DFT results

[r2SCAN] amorphous indium-zinc oxide (5:1 In:Zn), In atom (bonded to 6 O; 3.90 Å from the defect) at an O vacancy holding two H (charge +2; as one H on metal and a hydroxyl; the missing O was bonded to 4 In and 1 Zn; nearest metals Zn at 2.0 Å, In at 2.3 Å, In at 2.6 Å, In at 2.7 Å and In at 2.8 Å) (remark: not checked against measurements; a learned potential made the glass; without the cell's charged background, about 0.2 eV higher per unit of positive charge; with the core hole its sign may differ): initial-state In 1s binding-energy shift (relative to its element's mean in the defect-free film) = -0.38 eV, initial-state In 1s binding-energy shift (relative to the same atom without the defect) = 0.03 eV
[PBEsol] hcp Re in P6₃/mmc, No. 194, r2SCAN structure (remark: the lattice has imaginary phonons at 295 K in one or more functionals): mean Fermi velocity = 7.00 ×10⁵ m/s
[r2SCAN molecular dynamics] NH₂/NH-terminated β-Si₃N₄(0001) (6.0 and 6.0 nm⁻², respectively), recoil ejection of NH from the surface, kick along the outward normal to the group NH as a whole, which has 2 N-Si bonds to the surface and whose N lies 2.35 Å below the highest atom, 1.50 nm² cell at 0 K, one trajectory after a recoil of 11.26 eV: rise of the NH (at 71.56 fs) = 3.53 Å, rise of the NH (at 98.56 fs) = 4.01 Å, rise of the NH (at 124.04 fs) = 4.51 Å
[B2GP-PLYP-D3(BJ)//ωB97X-D3(BJ)] H atom elimination from SiH(SiH₃)₂ upon gas-phase electron capture to leave the Si(SiH₃)₂⁻ anion (remark: not checked against measurements): thermochemical threshold energy at 0 K = 1.08 eV
[DD-PBE0 on r2SCAN geometries] interstitial Ir impurity in hydrogenated silicon nitride dielectric (amorphous SiN:H, [H] = 20 at.%), charge 0, mean over cells' lowest sites (remark: not checked against measurements; the glass is a bond-switching model): solution energy (against a free Ir atom) = -4.84 eV
[DD-r2SCAN] diamond cubic Si in Fd-3m, interstitial Sc, in its lowest form at each charge: transition level above valence band (+3/+2) = 0.07 eV, pressure coefficient of the transition level's height above the valence band (+3/+2) = -11 meV/GPa, pressure coefficient of the transition level's depth below the conduction band (+3/+2) = -6 meV/GPa
[r2SCAN] monoclinic Ga₂O₃, P_{Ga} defect, charge +2, at a 4-fold site of Ga, Cs symmetry, local vibrational mode: the 4th highest of 4, mostly of atoms other than the defect's P: share of the mode's kinetic energy (on an O 1.56 Å from the defect's P) = 0.31, share of the mode's kinetic energy (on an O 1.57 Å from the defect's P) = 0.30, share of the mode's kinetic energy (on an O 1.55 Å from the defect's P, the higher in share of 2 such) = 0.20, share of the mode's kinetic energy (on an O 1.55 Å from the defect's P, the lower in share of 2 such) = 0.18
[r2SCAN-D4//rev-vdW-DF2] solid Ti(C7H7)(C5H4Me) (C7H7 has SMILES C1=CC=C[CH-]C=C1), molecular crystal, space group P21/c, 4 formula units per primitive cell, hypothetical packing copied from the Zr analogue (remark: the same calculation in rev-vdW-DF2 missed its lab check on differences between like compounds): static sublimation energy (no vibrations) = 92.1 kJ/mol, sublimation enthalpy at 298 K = 86.4 kJ/mol, D4 dispersion part of the static sublimation energy = 54.5 kJ/mol
[PBEsol on rescaled r2SCAN geometries (VASP)] cubic Ge in Fd3̄m, No. 227, Ag occupying an interstitial site at a (111) extrinsic fault, charge +1 (remark: not checked against measurements): segregation energy (on the lowest site in or beside the fault, negative if bound) = -0.171 eV
[rev-vdW-DF2] the reaction CHC* + O* → C2* + OH* on Ir(211): C-H distance in the transition state (breaking bond) = 1.46 Å, H-O distance in the transition state (forming bond) = 1.20 Å, magnitude of the transition state's imaginary frequency (rigid slab) = 1556 cm-1, net Bader charge on the adsorbate in the transition state = -1.13 e, zero-point correction to the forward barrier = -0.13 eV
[RPBE-D3//r2SCAN+rVV10] HF adsorbed on an amorphous Al₂O₃ surface carrying 7.2 F per nm², coverage 0.90 per nm², reacted: split into F (on Al) and H (on O), 1 F-H bond opened (remark: not checked against measurements; one small patch, and a learned potential made the glass; the surface is metastable, as it has a lower form; other products may be lower): reactive adsorption energy from the gas (negative if exothermic) = -1.34 eV
[RPBE on rescaled r2SCAN geometries] CoSi2 in Fm-3m, free-standing 1.13 nm thick (110) film, 6 atomic layers, 300 K, current along [1-10] (remark: not checked against measurements): ballistic conductance per width = 9.42 G₀/nm, ballistic conductance per cross-sectional area = 0.639 ×10¹⁵ S/m², ratio to the bulk's ballistic conductance per area = 0.816, ratio to the bulk's conductivity (at the same constant relaxation time) = 0.638
[r2SCAN molecular dynamics] rearranged form of amorphous SiO2 with F, one impact of a neutral 25 eV Cl atom, incident along the normal, on a line that passes 0.56 Å from F 1.4 Å below the top and 0.92 Å from Si 2.3 Å below the top, slab at 0 K, depths below the host's highest atom, negative above it (remark: the slab is thin for this impact; one trajectory, not a mean; a learned potential made the glass): depth of the projectile (at 39.7 fs) = 1.20 Å, depth of the projectile (at 60.7 fs) = 1.45 Å, depth of the projectile (at 102.2 fs) = 1.78 Å, depth of the projectile (at 140.7 fs) = 1.57 Å, depth of the projectile (at 176.7 fs) = 1.08 Å, depth of the projectile (at 218.7 fs) = 0.86 Å
[PBEsol + non-self-consistent spin-orbit coupling on rescaled r2SCAN geometries] cubic Ta in Im3̄m, No. 229, isolated [111] wire in vacuum, 0.75 nm in diameter,, 7 atoms per repeat, 300 K, current along the wire (remark: not checked against measurements; functionals differ widely on its moments): ballistic conductance (Fermi level shifted by -0.2 eV) = 4.12 G₀, ballistic conductance (Fermi level shifted by -0.1 eV) = 6.35 G₀, ballistic conductance (Fermi level shifted by +0.1 eV) = 7.67 G₀, ballistic conductance (Fermi level shifted by +0.2 eV) = 9.38 G₀
[a collision-limit estimate on ωB97M-V//PBE0-D3(BJ)] gas-phase reaction SiCp(NMe2)3 → SiCp(NMe2)2 + NMe2 (remark: not checked against measurements): log10 of an upper bound on the high-pressure rate constant in s⁻¹ (200 °C) = -24.5, log10 of an upper bound on the high-pressure rate constant in s⁻¹ (300 °C) = -16.6, log10 of an upper bound on the high-pressure rate constant in s⁻¹ (400 °C) = -11.0
[PBEsol] cubic CoAl in Pm3̄m, No. 221, substrate-free layer, 0.8 nm thick, parallel to the (110) plane, 4 atomic layers, with 8.9 Cl atoms/nm² adsorbed in an ordered layer on the top face: height of Cl above the film's highest atom = 1.72 Å, shortest distance from adsorbed Cl to Co = 2.24 Å, shortest distance from adsorbed Cl to Al = 2.43 Å